DFT results

We ran rev-vdW-DF2 on an adatom of Au on free-standing monolayer WS2 (2H) under 2% biaxial compression (remark: not checked against measurements) and found that its formation energy when neutral (from fcc Au) is 2.55 eV.
When vanadium on Mo's site beside O on S's site in free-standing monolayer 2H-MoS2 is calculated with r²SCAN+rVV10 (remark: a lower bound, as the guest's own compounds aren't counted; not checked against measurements), the formation energy when neutral (Mo-rich, with V from bcc V and O from O2 gas) is -2.72 eV and the formation energy when neutral (S-rich, with V from bcc V and O from O2 gas) is -4.10 eV.
When iron atom replacing selenium in a free-standing 2H-MoSe2 monolayer is calculated with DFT-HSE06 (remark: a hybrid suits the metal reservoir poorly; a lower bound, as the guest's own compounds aren't counted; not checked against measurements), the formation energy when neutral (Mo-rich, with Fe from bcc Fe) is 2.06 eV and the formation energy when neutral (Se-rich, with Fe from bcc Fe) is 3.21 eV.
We ran DFT-HSE06 on Cr on Se's site in free-standing monolayer 2H-WSe2 (remark: a hybrid suits the metal reservoir poorly; not checked against measurements) and found that its formation energy when neutral (from bcc Cr and solid Se) is 3.51 eV.